Computed values

r2SCAN meta-GGA gives the (01-14) surface of Ga23Si2As12P11 [P3m1] a surface energy of 0.82 J/m2.
r2SCAN meta-GGA gives a (001)-oriented monoclinic LaTaO4 surface a surface energy of 1.01 J/m2.
r2SCAN meta-GGA predicts that the (100) surface of La2InGe2 [P4/mbm] has a surface energy of 0.84 J/m2.
r2SCAN+rVV10 predicts that the (01-12) surface of YMgNiBi2 [R3m] (no spin) has a surface energy of 0.98 J/m2.
r2SCAN meta-GGA predicts that a (01-1)-oriented Al4Sn3Ta3S20 surface [P1] has a surface energy of 0.13 J/m2.
r2SCAN meta-GGA gives a (11-20)-oriented Zn8Al8BiAs7S8 surface [R3m] a surface energy of 0.58 J/m2.
r2SCAN meta-GGA gives a (331)-oriented Ti2WNi surface [Fm-3m] (nonmagnetic calculation) a surface energy of 2.67 J/m2.
r2SCAN meta-GGA predicts that a (111)-oriented Ca2TaO4 surface [Pbca] has a surface energy of 0.74 J/m2.
r2SCAN meta-GGA gives a (110)-oriented CsBaSiTe3 surface [C2/m] a surface energy of 0.25 J/m2.
r2SCAN+rVV10 predicts that a (210)-oriented cubic perovskite BaGeO3 surface has a surface energy of 0.82 J/m2.
r2SCAN meta-GGA gives the (111) surface of Os2GeSi [P21] (remark: may be polar) a surface energy of 2.15 J/m2.
r2SCAN meta-GGA predicts that a (021)-oriented MgRhIn2 surface [Cmcm] has a surface energy of 0.97 J/m2.
r2SCAN meta-GGA gives a (110)-oriented TaSi4N7 surface [F-43m] a surface energy of 1.79 J/m2.
DFT (PBEsol) predicts that a (111)-oriented CaTbFe2Si4 surface [Pm] (nonmagnetic calculation) has a surface energy of 1.61 J/m2.
r2SCAN meta-GGA predicts that a (110)-oriented NaAg3HfTe4 surface [P-43m] has a surface energy of 0.36 J/m2.
r2SCAN+rVV10 gives a (211)-oriented CdIn2SnAs4 surface [I-42m] a surface energy of 0.76 J/m2.